rutile MgF2 in P42/mnm, Bi on Mg's site by r2SCAN -> number of unpaired electrons in the +2 charge state 1, number of unpaired electrons in the +1 charge state 0.0, number of unpaired electrons in the 0 charge state 1, number of unpaired electrons in the -1 charge state 0.0, number of unpaired electrons in the -2 charge state 1, number of unpaired electrons in the -3 charge state 0.0
TiSi2(131) surface step CH3CH(CH3)O(ad) → CH3C(CH3)O(ad) + H(ad) (Strukturbericht C54, Si/Ti-terminated, cell edges a < b < c) by rev-vdW-DF2 -> C-H bond length in the transition state (breaking bond) 1.90 Å, magnitude of the imaginary frequency at the transition state in the rigid-slab approximation 242 cm^-1, transition-state net Bader charge of the adsorbate -0.76 e, ΔE_ZPE‡ for the forward reaction -0.18 eV
w-AlN, iridium-on-aluminum substitution, charge 0, spin 1, about C3v symmetry, nucleus: Al with 4 N at 1.89 to 1.90 Å, 5.4 Å from the atom with the most spin, mean of 3 alike by HSE06 (remark: the isotropic part lacks core polarization) -> smallest-magnitude principal component of A(²⁷Al) 0.24 MHz, ²⁷Al principal hyperfine constant A_ii (middle in magnitude) 0.27 MHz, ²⁷Al principal hyperfine constant A_ii (largest in magnitude) 0.64 MHz
alpha-GaN, arsenic-on-nitrogen substitution paired with a manganese-on-gallium substitution, charge 0, spin 2, about C3v symmetry, nucleus: N with 3 Ga at 1.92 to 1.93 Å and 1 Mn at 1.99 Å, 1.99 Å from the atom with the most spin, mean of 3 alike by r²SCAN on HSE06 geometries (remark: in a test radical the isotropic part was over 25% off the all-electron value) -> isotropic ¹⁴N hfcc 1.66 MHz, dipolar hyperfine coupling T of ¹⁴N (A∥ = A_iso + 2T) -0.31 MHz
diffusion of the interstitial C along the coincidence interface of Si-terminated CoSi2(111) with Si-terminated 3C-SiC(111), 9:13 surface unit cells, twist angle 13.9°, in-plane strain in SiC of 1.5% and 1.5% by RPBE (remark: the same calculation in r2SCAN missed its lab check; an idealized interface) -> activation energy for migration along [-101] 2.81 eV, activation energy for migration along [1-21] 2.81 eV
clean (010) surface of β-Ga2O3, N atom (bonded to 2 C and Si, and to Ga of the surface) of intact adsorbed SiMe3(NMe2), adsorbed at an areal density of 0.73/nm² by HSE06 ΔSCF on r²SCAN+rVV10 geometries (remark: its lab check passed, but had no case like this; the surface is metastable, as it has a lower form) -> binding energy E_b of the nitrogen 1s level with respect to the vacuum level of the surface without adsorbates (calibrated to one measured line) 405.67 eV
clean copper (111) surface, reaction O2 → O* + O* (dissociative adsorption), 0.88 nm² supercell by transition-state theory on r²SCAN+rVV10 (remark: this method missed its lab check on barriers) -> lg(k/s⁻¹), adsorbed state → TS, at 100 °C 11.8
monoclinic HfO2, sulfur-on-oxygen substitution paired with a vacancy on the oxygen sublattice, first O site 3-coordinate by Hf, mean 2.08 Å, second O site 3-coordinate by Hf, mean 2.08 Å, spin-only moments 0 μB (charge 0) and 1 μB (charge -1), charge 0 in a higher-lying local minimum by r2SCAN (remark: one charge is never the lowest (negative U); this method missed its lab check) -> transition level ε(-/0) measured from the VBM 4.51 eV, transition level ε(-/0) measured down from the CBM 0.08 eV
initially bare GaAs(110), after adsorbing 4.4 HBr per nm², 1.35 nm² cell by r²SCAN+rVV10 (remark: from a provisional projection) -> mean ICOHP per H-As bond, added H with 1 As neighbors -6.11 eV, mean BO(H–As) by ICOBI, added H bonded to 1 As 0.93
amorphous In-Ga-Zn oxide (In:Ga:Zn = 2:3:1), Ga atom (bonded to 4 O; 3.19 Å from the defect) at interstitial H (charge -1; as H on metal; nearest metals Ga at 1.9 Å, In at 1.9 Å, Ga at 3.0 Å, Ga at 3.2 Å and Ga at 3.3 Å) by LAK on r²SCAN geometries (remark: such values missed their lab check; a learned potential made the glass; usually not the lowest form at this charge) -> ⁷¹Ga quadrupole coupling constant (C_Q) 13.4 MHz
TiSi in Pnma, K on Ti's site by optB86b-vdW on r²SCAN geometries (remark: not checked against measurements) -> solution energy of K relative to bulk K and bulk Ti 5.70 eV
ordered AlSb0.125As0.875 in F-43m, #216, cobalt interstitial defect, ordered phase of the alloy, optimal growth conditions for incorporation, Co chemical potential -0.55 eV relative to its elemental reference by r²SCAN with HSE06 band edges (remark: a lower state may be missing; not checked against measurements) -> E_form at the VBM (q = +1) 1.11 eV, E_form at the VBM (q = 0) 2.71 eV, E_form at the VBM (q = -1) 4.39 eV, midgap formation energy 1.94 eV
gas-phase ligand-exchange reaction Si(OCH3)4 + GeH4 → SiH(OCH3)3 + GeH3OCH3 by r²SCAN-D4//ωB97X-D3(BJ) (remark: not checked against measurements) -> 298 K activation enthalpy for the singlet channel measured from the separated-reactant asymptote 148.1 kJ/mol
SiC in P6_3mc, #186, C-site Cl impurity at the basal 30° Shockley partial dislocation with Si core, 4H polytype, Burgers vector 1/3⟨1-100⟩, line along ⟨11-20⟩, glide plane (0001), core structure: glide set, with its core atoms paired along the line, one defect per 12.3 Å of line by dielectric-dependent r²SCAN hybrid on r²SCAN geometries (remark: the same calculation in r2SCAN missed its lab check in Si) -> defect–dislocation binding energy for q = +3, positive for attraction 1.01 eV
α-cristobalite SiO2(101) slab terminated by 4.9 single Si–OH groups per nm² of surface, etch step (*O)3SiF + HCl(g) + NH3(g) → (*O)2SiClF + *OH + NH3(g) (HCl breaking the Si-O back bond, with NH3 as the proton's relay), cell area 1.63 nm² by r²SCAN+rVV10 -> zero-point contribution to ΔE_rxn from separated reactants to separated products 0.12 eV
baddeleyite (ZrO2), nitrogen-on-oxygen substitution paired with a titanium-on-zirconium substitution, charge +2, spin 1/2, on the O site with 3 Zr at a mean 2.09 Å, about C1 symmetry, nucleus: Ti with 6 O at 1.92 to 2.28 Å and 1 N at 2.02 Å, part of the defect, 2.02 Å from the atom with the most spin by PBEsol on HSE06 geometries (remark: transition-metal guests' couplings missed their lab check; the orbital term is left out, and may be large) -> dipolar hyperfine constant T for ⁴⁷Ti (A∥ = a_iso + 2T) -0.44 MHz